First-principles data

Task: estimate the r2SCAN result for an O atom (bonded to 3 Ga; 1.54 Å from the defect) at interstitial H (charge -1; as a hydroxyl; nearest metals Ga at 2.3 Å, Ga at 2.6 Å, In at 2.6 Å, Ga at 2.7 Å and In at 2.7 Å) in amorphous In-Ga oxide (In:Ga = 1:1) (remark: not checked against measurements; a learned potential made the glass; metals trap two of the electrons, and in HSE06 such forms are almost never as stable as charge +1; includes a lasting rearrangement of the glass; without the cell's charged background, about 0.2 eV higher per unit of positive charge; with the core hole its sign may differ).
Answer: initial-state O 1s binding energy relative to the average for oxygen in the defect-free film 0.46 eV and O 1s binding energy shift in the initial-state approximation, relative to the same atom without the defect 0.30 eV

Task: estimate the r2SCAN result for an O atom (neighbours Zn at 1.98 Å (which has 4 O), In at 2.15 Å (5 O), In at 2.21 Å (6 O), In at 2.22 Å (5 O)) in amorphous In-Zn oxide (In:Zn = 2:1) (defect-free, quenched sample 8) (remark: not checked against measurements; a learned potential made the glass).
Answer: initial-state O 1s binding energy relative to the average for oxygen in the defect-free film 0.08 eV

Task: estimate the r2SCAN result for an O atom (bonded to 3 In; 3.41 Å from the defect) at interstitial H (charge -1; as H on metal; nearest metals In at 1.9 Å, In at 1.9 Å, In at 2.3 Å, In at 3.0 Å and Zn at 3.6 Å) in amorphous In-Zn mixed oxide with a molar In-to-Zn ratio of 5:1 (remark: not checked against measurements; a learned potential made the glass; usually not the lowest form at this charge; without the cell's charged background, about 0.2 eV higher per unit of positive charge; with the core hole its sign may differ).
Answer: initial-state O 1s binding energy relative to the average for oxygen in the defect-free film -0.75 eV and O 1s binding energy shift in the initial-state approximation, relative to the same atom without the defect 0.11 eV

Task: estimate the r2SCAN result for an O atom (bonded to 3 Ga; 3.16 Å from the defect) at an O vacancy holding one H (charge -1; as H on metal; the missing O was bonded to 2 Ga and 2 Zn; nearest metals Zn at 1.6 Å, Ga at 1.8 Å, Ga at 2.1 Å, Zn at 2.2 Å and Ga at 3.2 Å) in amorphous Ga-Zn mixed oxide with a molar Ga-to-Zn ratio of 5:1 (remark: not checked against measurements; a learned potential made the glass; metals trap two of the electrons; without the cell's charged background, about 0.2 eV higher per unit of positive charge; with the core hole its sign may differ).
Answer: initial-state O 1s binding energy relative to the average for oxygen in the defect-free film 0.31 eV and O 1s binding energy shift in the initial-state approximation, relative to the same atom without the defect -0.02 eV

Task: estimate the r2SCAN result for an O atom (bonded to 3 Ga; 2.38 Å from the defect) at an O vacancy holding two H (charge +2; as one H on metal and a hydroxyl; the missing O was bonded to 3 Ga; nearest metals Ga at 1.8 Å, Ga at 2.3 Å, Ga at 2.7 Å, Ga at 3.0 Å and Ga at 3.0 Å) in amorphous In-Ga oxide (In:Ga = 1:2) (remark: not checked against measurements; a learned potential made the glass; without the cell's charged background, about 0.2 eV higher per unit of positive charge; with the core hole its sign may differ).
Answer: initial-state O 1s binding energy relative to the average for oxygen in the defect-free film 0.59 eV and O 1s binding energy shift in the initial-state approximation, relative to the same atom without the defect 0.36 eV

Q: What does r2SCAN give for an O atom (bonded to 4 Zn; 3.11 Å from the defect) at an O vacancy holding one H (charge +1; as H on metal; the missing O was bonded to 4 Zn; nearest metals Zn at 1.7 Å, Zn at 2.0 Å, Zn at 2.2 Å, Zn at 2.7 Å and Zn at 3.2 Å) in amorphous Ga-Zn mixed oxide with a molar Ga-to-Zn ratio of 1:2 (remark: not checked against measurements; a learned potential made the glass; without the cell's charged background, about 0.2 eV higher per unit of positive charge; with the core hole its sign may differ)?
A: The initial-state O 1s binding energy relative to the average for oxygen in the defect-free film is 0.21 eV and the O 1s binding energy shift in the initial-state approximation, relative to the same atom without the defect is -0.01 eV.

Q: What does r2SCAN give for an O atom (bonded to 1 In, 1 Ga and 1 Zn; 3.75 Å from the defect) at an O vacancy (charge 0; the missing O was bonded to 1 In, 1 Ga and 2 Zn; nearest metals Zn at 1.7 Å, In at 1.7 Å, Zn at 1.8 Å, Ga at 2.4 Å and Ga at 3.6 Å) in amorphous In-Ga-Zn oxide (In:Ga:Zn = 1:4:1) (remark: not checked against measurements; a learned potential made the glass; with the core hole its sign may differ)?
A: The initial-state O 1s binding energy relative to the average for oxygen in the defect-free film is -0.39 eV and the O 1s binding energy shift in the initial-state approximation, relative to the same atom without the defect is -0.01 eV.

Q: What does r2SCAN give for an O atom (bonded to 2 In and 1 Zn; 3.68 Å from the defect) at an O vacancy holding one H (charge +1; as H on metal; the missing O was bonded to 3 In and 1 Zn; nearest metals Zn at 2.0 Å, In at 2.3 Å, In at 2.4 Å, In at 2.8 Å and In at 2.8 Å) in amorphous In-Ga-Zn oxide (In:Ga:Zn = 5:1:6) (remark: not checked against measurements; a learned potential made the glass; without the cell's charged background, about 0.2 eV higher per unit of positive charge; with the core hole its sign may differ)?
A: The initial-state O 1s binding energy relative to the average for oxygen in the defect-free film is -0.32 eV and the O 1s binding energy shift in the initial-state approximation, relative to the same atom without the defect is 0.09 eV.

Task: estimate the r2SCAN result for an O atom (bonded to 1 In and 2 Ga; 3.47 Å from the defect) at an O vacancy holding one H (charge -1; as H on metal; the missing O was bonded to 1 In, 2 Ga and 1 Zn; nearest metals Ga at 1.5 Å, Zn at 1.7 Å, In at 2.4 Å, Ga at 2.5 Å and Ga at 2.9 Å) in non-crystalline InGaZnO4 (remark: not checked against measurements; a learned potential made the glass; it may ionize in a larger cell; metals trap two of the electrons, and in HSE06 such forms are almost never as stable as charge +1; without the cell's charged background, about 0.2 eV higher per unit of positive charge; with the core hole its sign may differ).
Answer: initial-state O 1s binding energy relative to the average for oxygen in the defect-free film 0.28 eV and O 1s binding energy shift in the initial-state approximation, relative to the same atom without the defect 0.10 eV

Task: estimate the r2SCAN result for an O atom (bonded to 2 In and 2 Zn; 2.90 Å from the defect) at an O vacancy (charge 0; the missing O was bonded to 3 In and 1 Zn; nearest metals Zn at 1.6 Å, In at 2.0 Å, In at 2.0 Å, In at 2.9 Å and In at 3.1 Å) in amorphous In-Zn mixed oxide with a molar In-to-Zn ratio of 1:1 (remark: not checked against measurements; a learned potential made the glass; with the core hole its sign may differ).
Answer: initial-state O 1s binding energy relative to the average for oxygen in the defect-free film 0.27 eV and O 1s binding energy shift in the initial-state approximation, relative to the same atom without the defect 0.08 eV

Task: estimate the r2SCAN result for an O atom (bonded to 3 Ga; 3.22 Å from the defect) at an O vacancy (charge +2; the missing O was bonded to 3 Ga; nearest metals Ga at 1.6 Å, Ga at 2.4 Å, Ga at 3.1 Å, In at 3.3 Å and Ga at 3.6 Å) in amorphous In-Ga mixed oxide with a molar In-to-Ga ratio of 1:5 (remark: not checked against measurements; a learned potential made the glass; includes a lasting rearrangement of the glass; without the cell's charged background, about 0.2 eV higher per unit of positive charge; with the core hole its sign may differ).
Answer: initial-state O 1s binding energy relative to the average for oxygen in the defect-free film 0.21 eV and O 1s binding energy shift in the initial-state approximation, relative to the same atom without the defect -0.12 eV

Task: estimate the r2SCAN result for an O atom (bonded to 2 In and 1 Zn; 3.66 Å from the defect) at an O vacancy with one H 3.9 Å away (charge +1; as H on metal; the missing O was bonded to 1 In and 3 Zn; the metals nearest to the vacant site are Zn at 2.0 Å, Zn at 2.1 Å, Zn at 2.4 Å, In at 2.5 Å and In at 3.0 Å) in amorphous indium gallium zinc oxide with an atomic ratio of In:Ga:Zn = 3:1:1 (remark: not checked against measurements; a learned potential made the glass; without the cell's charged background, about 0.2 eV higher per unit of positive charge; with the core hole its sign may differ).
Answer: initial-state O 1s binding energy relative to the average for oxygen in the defect-free film -0.29 eV and O 1s binding energy shift in the initial-state approximation, relative to the same atom without the defect 0.01 eV